formula & symmetry & system & method & result \\
\hline
Nd2MnIr4As3 (neodymium manganese iridium arsenide) & P-4m2 & - & PBEsol+SOC & density of states within about 0.2 eV of the Fermi energy 1.962 states/eV per atom; largest single-site spin moment (m_max) 2.949 μB; maximum absolute site-resolved orbital moment m_orb 2.798 μB \\
RhRu7 & Fm-3m & on the lattice of RhCo7 & LDA & density of states within about 0.2 eV of the Fermi energy 0.679 states/eV per atom \\
Y4Ag3Hg intermetallic & P4/mmm & - & mTASK & density of states within about 0.2 eV of the Fermi energy 0.511 states/eV per atom \\
ZrTaSnSe6 & Cm & - & optB86b-vdW & density of states within about 0.2 eV of the Fermi energy 0.259 states/eV per atom \\